Calculated properties

Sn$_8$PtPd in C222, +3% strain applied along the [100] axis | PW91 (remark: doubtful) | average DOS within approximately ±0.2 eV of the Fermi level 0.408 states/eV per atom
LiB in P6$_3$/mmc, strained +2.25% in shear between [0001] and [1-100] | SCAN | average DOS within approximately ±0.2 eV of the Fermi level 0.133 states/eV per atom | ΔE vs. the undeformed cell 0.147 meV/atom | τ 0.190 GPa
NiRu$_2$ in C2/m, biaxial ε$_∥$ = -1%, (001) plane | GGA-PBEsol | average DOS within approximately ±0.2 eV of the Fermi level 1.173 states/eV per atom | ΔE vs. the undeformed cell 4.033 meV/atom | mean biaxial stress (tension positive) -5.116 GPa
TaHfN$_2$ in P-6m2, constrained to the HfWN$_2$ lattice | LAK | average DOS within approximately ±0.2 eV of the Fermi level 0.489 states/eV per atom | mean magnitude of the group velocity on the Fermi surface 3.556 10⁵ m/s
Nb$_4$TaN$_5$ in P-6m2, (11-20) in-plane biaxial strain of +2.4%, no out-of-plane cell relaxation | r²SCAN (remark: doubtful) | average DOS within approximately ±0.2 eV of the Fermi level 0.054 states/eV per atom | ΔE vs. the undeformed cell 31.34 meV/atom
Fe2O3 in R-3c, -1.5% biaxial strain in the (0001) plane | GGA-PBEsol | average DOS within approximately ±0.2 eV of the Fermi level 0.782 states/eV per atom | spin polarization near E$_F$ -98.32 % | maximum spin magnetic moment on a single atom 0.937 Bohr magnetons | mean biaxial stress (tension positive) -5.014 GPa [experiment: unstrained Fe2O3 (α, corundum, R-3c): ordered moment 5 μB (for Fe, approximate, neutron diffraction)]
AuNb$_3$ in Pm-3n | vdW-DF-cx | average DOS within approximately ±0.2 eV of the Fermi level 1.463 states/eV per atom
CaCu5-type Pt$_5$Sr, constrained to the CaPt$_5$ lattice | PW91 | average DOS within approximately ±0.2 eV of the Fermi level 0.563 states/eV per atom
Nb$_2$TaZrHfN$_5$ in Imm2, strained +3.6% in shear between [001] and [100] | vdW-DF-C09 | average DOS within approximately ±0.2 eV of the Fermi level 0.368 states/eV per atom
B82 InNi$_2$, pressure: 2 GPa | GGA-PBEsol | average DOS within approximately ±0.2 eV of the Fermi level 0.671 states/eV per atom
Ru$_3$TaAl$_2$ in P4/mmm | GGA-PBE | average DOS within approximately ±0.2 eV of the Fermi level 0.359 states/eV per atom | ħω_p (directional average) 4.735 eV | intraband plasma energy for polarisation parallel to the basal plane 4.865 eV | ħω_p,c 4.462 eV | mean ρ$_0$ × λ over crystal directions 14.29 10⁻¹⁶ Ω m² | in-plane ρλ product 14.55 10⁻¹⁶ Ω m²
RuCrCN in P63mc, at 7.5 GPa | DFT-LDA | average DOS within approximately ±0.2 eV of the Fermi level 0.680 states/eV per atom